## orthorhombic GaAlP₂ in Pna2₁, #33, face: (1 0 0)
a search for surface states (r2SCAN) results
calculated total extent of surface states into the band gap: 0.11 eV
calculated extent of occupied surface states into the band gap: 0.00 eV
calculated in-gap extent of unoccupied surface states below the bulk CBM: 0.11 eV

## calcite-type indium orthoborate in R-3c, #167, face: (1 0 4), atoms: as cut
a search for surface states (r2SCAN) results
calculated total extent of surface states into the band gap: 1.02 eV
calculated extent of occupied surface states into the band gap: 0.46 eV
calculated in-gap extent of unoccupied surface states below the bulk CBM: 0.55 eV

## orthorhombic Mg₉Sb₂AsN₃ in Cmmm, #65
a search for surface states (r2SCAN+rVV10) results
remark: may differ on a face or cut of like energy
calculated total extent of surface states into the band gap: 0.18 eV
calculated extent of occupied surface states into the band gap: 0.00 eV
calculated in-gap extent of unoccupied surface states below the bulk CBM: 0.18 eV

## monoclinic MgZnAl₂GeTe₃ in Pc, #7
a search for surface states (r2SCAN) results
calculated total extent of surface states into the band gap: 0.02 eV
calculated extent of occupied surface states into the band gap: 0.00 eV
calculated in-gap extent of unoccupied surface states below the bulk CBM: 0.02 eV

## tetragonal MgBeSe₂ in I-42d, #122
a search for surface states (r2SCAN+rVV10) results
remark: may differ on a face or cut of like energy
calculated total extent of surface states into the band gap: 0.00 eV
calculated extent of occupied surface states into the band gap: 0.00 eV
calculated in-gap extent of unoccupied surface states below the bulk CBM: 0.00 eV

## triclinic Ag₂ZnBe₃Al₂Te₈ in P1, #1
a search for surface states (r2SCAN+rVV10) results
remark: may differ on a face or cut of like energy
calculated total extent of surface states into the band gap: 0.00 eV
calculated extent of occupied surface states into the band gap: 0.00 eV
calculated in-gap extent of unoccupied surface states below the bulk CBM: 0.00 eV

## CaMg2As2 in P-3m1
a search for surface states (r2SCAN) results
calculated total extent of surface states into the band gap: 0.00 eV
calculated extent of occupied surface states into the band gap: 0.00 eV
calculated in-gap extent of unoccupied surface states below the bulk CBM: 0.00 eV

## monoclinic ZnBeS₂ in Cm, #8
a search for surface states (r2SCAN) results
calculated total extent of surface states into the band gap: 0.30 eV
calculated extent of occupied surface states into the band gap: 0.00 eV
calculated in-gap extent of unoccupied surface states below the bulk CBM: 0.30 eV

## monoclinic Mg₂Be₆Te₃Se₅ in Pm, #6
a search for surface states (r2SCAN+rVV10) results
remark: may differ on a face or cut of like energy
calculated total extent of surface states into the band gap: 0.14 eV
calculated extent of occupied surface states into the band gap: 0.00 eV
calculated in-gap extent of unoccupied surface states below the bulk CBM: 0.14 eV

## SrMg2As2 in P-3m1, face: (0 1 1), atoms: as cut
a search for surface states (r2SCAN) results
calculated total extent of surface states into the band gap: 0.07 eV
calculated extent of occupied surface states into the band gap: 0.01 eV
calculated in-gap extent of unoccupied surface states below the bulk CBM: 0.06 eV

## orthorhombic Mg₇AlSbTe₇ in Pmm2, #25, face: (1 4 2)
a search for surface states (r2SCAN+rVV10) results
calculated total extent of surface states into the band gap: 0.65 eV
calculated extent of occupied surface states into the band gap: 0.40 eV
calculated in-gap extent of unoccupied surface states below the bulk CBM: 0.25 eV

## Si2O3Cl2 in R-3
a search for surface states (r2SCAN+rVV10) results
calculated total extent of surface states into the band gap: 0.00 eV
calculated extent of occupied surface states into the band gap: 0.00 eV
calculated in-gap extent of unoccupied surface states below the bulk CBM: 0.00 eV

## hexagonal Be₂SeS in P6₃mc, #186
a search for surface states (r2SCAN) results
calculated total extent of surface states into the band gap: 0.37 eV
calculated extent of occupied surface states into the band gap: 0.00 eV
calculated in-gap extent of unoccupied surface states below the bulk CBM: 0.37 eV

## In3Ga3As2Se6 in Pm
a search for surface states (r2SCAN+rVV10) results
calculated total extent of surface states into the band gap: 0.69 eV
calculated extent of occupied surface states into the band gap: 0.69 eV
calculated in-gap extent of unoccupied surface states below the bulk CBM: 0.00 eV

## monoclinic CuAlTeS in Cc, #9, face: (1 1 0)
a search for surface states (r2SCAN) results
calculated total extent of surface states into the band gap: 0.23 eV
calculated extent of occupied surface states into the band gap: 0.00 eV
calculated in-gap extent of unoccupied surface states below the bulk CBM: 0.23 eV

## monoclinic BeSi₄O₉ in C2, #5
a search for surface states (r2SCAN) results
remark: may differ on a face or cut of like energy
calculated total extent of surface states into the band gap: 0.75 eV
calculated extent of occupied surface states into the band gap: 0.32 eV
calculated in-gap extent of unoccupied surface states below the bulk CBM: 0.42 eV

## monoclinic MgZnBe₂Se₄ in Pc, #7
a search for surface states (r2SCAN) results
remark: may differ on a face or cut of like energy
calculated total extent of surface states into the band gap: 0.00 eV
calculated extent of occupied surface states into the band gap: 0.00 eV
calculated in-gap extent of unoccupied surface states below the bulk CBM: 0.00 eV